Calculated properties

NbRu2Ni in No. 123, Nb-site Hf (HfNb), 1/8 substitution by PBEsol → density of states within about 0.4 eV of the Fermi level 0.856 states/eV per atom